r2SCAN+rVV10 gives rhombohedral Ba$_{2}$PdAl (space group R3m) an energy width ΔE of the hyperbolic window of 0.00 eV and a mean interband ε″ (800–2500 nm) of 28. DFT (r2SCAN) predicts that orthorhombic Sc$_{2}$NiPt (space group Amm2) has an energy width ΔE of the hyperbolic window of 0.00 eV and a mean interband ε″ (800–2500 nm) of 30. DFT (r2SCAN) gives hexagonal SrPt$_{3}$Zn$_{2}$ (space group P6/mmm) an energy width ΔE of the hyperbolic window of 0.00 eV and a mean interband ε″ (800–2500 nm) of 21. DFT (r2SCAN) gives monoclinic Y$_{6}$CP$_{2}$Te$_{3}$ (space group C2/m) an energy width ΔE of the hyperbolic window of 0.37 eV and a mean interband ε″ (800–2500 nm) of 0.79. DFT (r2SCAN) gives hexagonal Ba$_{4}$Au$_{9}$Al$_{13}$ (space group P$\bar{6}$m2) an energy width ΔE of the hyperbolic window of 0.00 eV and a mean interband ε″ (800–2500 nm) of 43. DFT (r2SCAN) gives monoclinic Ca$_{2}$Au$_{2}$InGa$_{3}$ (space group Cm) an energy width ΔE of the hyperbolic window of 0.00 eV and a mean interband ε″ (800–2500 nm) of 32. DFT (r2SCAN) gives tetragonal Mg$_{3}$Rh$_{2}$Cu (space group P4/mmm) an energy width ΔE of the hyperbolic window of 0.00 eV and a mean interband ε″ (800–2500 nm) of 37. DFT (r2SCAN) predicts that tetragonal Y$_{2}$RuAu (space group P4/mmm) has an energy width ΔE of the hyperbolic window of 0.00 eV and a mean interband ε″ (800–2500 nm) of 24. DFT (r2SCAN) predicts that orthorhombic Sr$_{4}$NiGa$_{3}$ (space group Pmm2) has an energy width ΔE of the hyperbolic window of 0.00 eV and a mean interband ε″ (800–2500 nm) of 25. DFT (r2SCAN) gives NaTiSe2 (space group R-3m) an energy width ΔE of the hyperbolic window of 0.44 eV and a mean interband ε″ (800–2500 nm) of 4.8. DFT (r2SCAN) predicts that tetragonal Ca$_{2}$Pd$_{3}$CuSi$_{4}$ (space group P$\bar{4}$m2) has an energy width ΔE of the hyperbolic window of 0.00 eV and a mean interband ε″ (800–2500 nm) of 34. DFT (r2SCAN) gives hexagonal BaPt$_{3}$In$_{2}$ (space group P6/mmm) an energy width ΔE of the hyperbolic window of 0.00 eV and a mean interband ε″ (800–2500 nm) of 34.